{"formula": "(100)-oriented RaPo3 surface", "sg": "No. 127", "case": "8.2 Å thick film", "xc": "BEEF-vdW", "remark": "doubtful: it includes the strain energy of another functional's geometry", "surface energy [J/m2]": 0.2}
{"formula": "Pt5Cu6Zn", "sg": "No. 71", "xc": "GGA-PBEsol", "remark": "doubtful: the average over energy may be far from the value at the Fermi level itself, and can even change the other way", "density of states within about 0.4 eV of the Fermi level [states/eV per atom]": 0.648}
{"formula": "Ga4Se3S", "sg": "C2/m", "case": "sheet, 1 layer", "xc": "r²SCAN+D3(BJ)", "mean electron mass [m_e]": 0.28}
{"formula": "Al2BP3", "case": "(100) thin film, thickness ≈ 7 Å, indices referred to the ordered cell, N substituted for the outermost P", "xc": "GGA-PBEsol", "theoretical band gap [eV]": 0.7}
{"formula": "(100)-oriented Ta3W2Mo3 surface", "sg": "No. 71", "case": "8.0 Å thick film", "xc": "r²SCAN", "theoretical band gap [eV]": 0.0}
{"formula": "Ba2SnBi2", "sg": "No. 71", "xc": "HSE", "density of states within about 0.2 eV of the Fermi level [states/eV per atom]": 0.358}
{"formula": "(10-11)-oriented Y3Co2 surface", "sg": "No. 164", "case": "9.8 Å thick film", "xc": "MS-B86bl", "remark": "doubtful: it includes the strain energy of another functional's geometry", "surface energy [J/m2]": 1.1}
{"formula": "Zr3MoRu2Si3", "sg": "No. 8", "xc": "HISS", "density of states within about 0.4 eV of the Fermi level [states/eV per atom]": 0.211}
{"formula": "KNa2ScBr6", "sg": "R3", "case": "Ti substituting for Sc, 1 in 4", "xc": "r²SCAN", "theoretical gap between filled and empty levels [eV]": 0.778}
{"formula": "(100)-oriented BaMgIn3 surface", "sg": "No. 119", "case": "4.8 Å thick film", "xc": "GGA-PBEsol", "work function [eV]": 3.3}
{"formula": "(100)-oriented RaBiO2I surface", "sg": "No. 63", "case": "9.2 Å thick film", "xc": "GGA-PBEsol", "theoretical band gap [eV]": 0.9}
{"formula": "MgTl2SiTe3Se", "sg": "No. 8", "xc": "HSEsol", "mean electron mass [m_e]": 0.33}
{"formula": "SrCa2Te3", "sg": "No. 164", "xc": "GAM", "mean electronic relative permittivity": 6.290, "long-wavelength refractive index (mean over directions)": 2.508, "birefringence (extraordinary less ordinary index)": 0.003}
{"formula": "Zr3SiN", "sg": "Cmcm", "case": "(100) surface, 5.1 Å film", "xc": "HSEsol", "work function [eV]": 3.3}
{"formula": "Nb5W3", "sg": "P4/mmm", "case": "(110) surface, 6.8 Å film", "xc": "rev-vdW-DF2", "work function [eV]": 4.8}
{"formula": "silver metaborate (AgBO2)", "sg": "No. 15", "case": "(001)-oriented surface, 9.5 Å thick film", "xc": "GGA-PBEsol", "surface energy [J/m2]": 0.7}
{"formula": "Zr4NiCu", "sg": "P4/mcc", "case": "(101) surface, 8.0 Å film", "xc": "HISS+SOC", "remark": "doubtful: it includes the strain energy of another functional's geometry", "surface energy [J/m2]": 1.8}
{"formula": "LaHCl2", "sg": "No. 160", "case": "two-dimensional (2D) nanosheet, layer number N = 1", "xc": "optB88-vdW", "remark": "doubtful: it includes the strain energy of another functional's geometry", "energy of formation [eV/atom]": -2.0}
{"formula": "MnCoNi6", "sg": "C2/m", "case": "neutral O interstitial, 32-atom cell", "xc": "HSE", "remark": "doubtful: the cells may be in different spin or electronic states, so their differences needn't come from the stated change", "net spin moment of the cell [μB]": 42.85}
{"formula": "Al7P2As5", "sg": "Imm2", "case": "neutral As vacancy (site 3 of 3), 28-atom cell", "xc": "rMS-RPBEl", "net spin moment of the cell [μB]": 1.001, "largest spin moment on one atom [μB]": 0.067}
{"formula": "(100)-oriented LaRh2P2 surface", "sg": "No. 129", "case": "10.4 Å thick film", "xc": "r²SCAN", "work function [eV]": 3.9}
{"formula": "Ni2AuIn2", "sg": "P4/mbm", "case": "Zn substituting for In, 1 in 12", "xc": "TM", "remark": "doubtful: it includes the strain energy of another functional's geometry", "substitution energy [eV]": 0.4}
{"formula": "HgIn2Se2Te2", "sg": "No. 5", "case": "substitutional Al impurity at the In site (Al_In) (site 1 of 2), on 1 of 10 sublattice sites", "xc": "HSE12s", "theoretical widest gap near the Fermi level [eV]": 1.344, "theoretical gap between filled and empty levels [eV]": 1.344}
{"formula": "Ta2Ti3NbW8Cr2", "sg": "No. 6", "xc": "PET-OMat-S (machine-learned potential)", "shear modulus (Hill average) [GPa]": 59.55, "Young's modulus (Hill average) [GPa]": 163.8, "highest zone-centre vibration of the computed cell [cm⁻¹]": 271.3, "energy of mixing from TaNb2W4Cr and TaTi2W4Cr in the R-3m structure [meV/atom]": -3.012, "Poisson's ratio (Hill average)": 0.375, "longitudinal speed of sound in a polycrystal [km/s]": 4.598}
{"formula": "boron disulfide (BS2)", "sg": "No. 14", "case": "substitutional Ge impurity at the B site (Ge_B) (site 2 of 2), on 1 of 8 sublattice sites", "xc": "rVV10", "remark": "doubtful", "net spin moment of the cell [μB]": 0.328, "largest spin moment on one atom [μB]": 0.040}
{"formula": "Ni3Si4", "sg": "R-3m", "case": "(11-20) surface, 7.2 Å film", "xc": "HSE", "density of states within about 0.2 eV of the Fermi level [states/eV per atom]": 0.302}
{"formula": "Mn3Co4Ga", "sg": "No. 139", "xc": "r²SCAN", "theoretical band gap [eV]": 0.0}
{"formula": "TiCoNiCu", "case": "(110) film, about 8 Å thick, with Al for the outermost Cu", "xc": "HISS", "density of states within about 0.2 eV of the Fermi level [states/eV per atom]": 0.214}
{"formula": "BaAg2F8", "sg": "I422", "case": "Zn substituting for Ag, 1 in 6", "xc": "GGA-PBEsol", "net spin moment of the cell [μB]": 1, "largest spin moment on one atom [μB]": 0.272}
{"formula": "tetragonal potassium niobate", "case": "substitutional Na impurity at the K site (Na_K), on 1 of 8 sublattice sites", "xc": "MACE-MPA-0 (machine-learned potential)", "substitution energy [eV]": 0.2}
{"formula": "BaMg", "case": "(101) thin film, thickness ≈ 12 Å, Ca substituted for the outermost Ba", "xc": "HSEsol+SOC", "work function [eV]": 3.0}
{"formula": "Zr6Mn7", "sg": "No. 166", "xc": "GGA-PBEsol", "lowest optical phonon at the zone centre (negative if imaginary) [cm⁻¹]": 74.48}